Computed values

Task: estimate the DFT (r2SCAN) result for Cs<sub>2</sub>TlInI<sub>4</sub> [P2/m].
Answer: ΔH<sub>f</sub> -1.31 eV atom⁻¹

Q: What does DFT-PBEsol give for Sn<sub>2</sub>CAs<sub>4</sub> [Aea2]?
A: The V/N is 26.9 Å^3/atom.

Task: estimate the DFT-PBEsol result for ZnAl<sub>2</sub>SnSb<sub>4</sub> [I-42m].
Answer: C13 37.88 GPa, C33 74.17 GPa, C44 34.29 GPa, Poisson's ratio (Voigt–Reuss–Hill average) 0.275, longitudinal wave velocity of the polycrystalline aggregate 4.144 km/s and transverse elastic wave velocity in the polycrystal 2.309 km/s

Q: What does MACE-MPA-0 (machine-learned potential) give for Ta<sub>2</sub>CuAl<sub>3</sub> [R-3m] (remark: without LO-TO splitting)?
A: The highest optical phonon frequency at Γ is 507 cm^-1.

Task: estimate the MS0 result for GaAlB3N5 [R3m].
Answer: hole eff. mass (directional harmonic avg.) 0.920 m0

Task: estimate the r2SCAN+SOC result for Pt<sub>2</sub>CoAl<sub>3</sub> [P4/mmm] (+0.75% uniaxial strain along [110]).
Answer: density of states within about 0.2 eV of the Fermi energy 0.484 states/eV per atom, strain energy per atom 0.418 meV per atom and axial stress under uniaxial loading (tensile positive) 1.355 GPa

Q: What does r2SCANh give for fluorite-type magnesium difluoride?
A: The theoretical smallest valence-to-conduction band gap at the same k-point is 9.137 eV.
When MgF2 (P42/mnm) is measured, the band gap is 12.0 eV.

Task: estimate the N12 result for tetragonal yttrium dicarbide [I4/mmm].
Answer: density of states within about 0.2 eV of the Fermi energy 0.256 states/eV per atom and average Fermi velocity 9.260 10⁵ m/s

Task: estimate the SCAN result for La<sub>6</sub>SbAs<sub>2</sub>Te<sub>3</sub> [C2/m] (remark: doubtful: it includes the strain energy of another functional's geometry).
Answer: ΔH<sub>f</sub> -1.72 eV atom⁻¹

Task: estimate the GFN1-xTB (tight binding) result for GaAlP2 [P3m1] (+2% uniaxial strain along [11-20]).
Answer: strain energy per atom 2.660 meV per atom and axial stress under uniaxial loading (tensile positive) 1.942 GPa

Q: What does DFT (LDA) give for Co<sub>2</sub>FeGa [P4/mmm] (on the lattice of Co2FeAl)?
A: The density of states within about 0.2 eV of the Fermi energy is 0.558 states/eV per atom, the average Fermi velocity is 3.365 10⁵ m/s, the spin polarisation in the vicinity of the Fermi level is -1.24 % and the largest single-site spin moment (m<sub>max</sub>) is 2.582 μ_B.

Q: What does DFT-PBEsol give for BaSr2Sc4O9 [R-3m]?
A: The C33 is 292.6 GPa, the C44 is 31.29 GPa, the highest Γ-point phonon frequency of the simulation cell is 746.1 cm^-1, the Poisson's ratio (Voigt–Reuss–Hill average) is 0.305, the longitudinal wave velocity of the polycrystalline aggregate is 6.540 km/s and the transverse elastic wave velocity in the polycrystal is 3.463 km/s.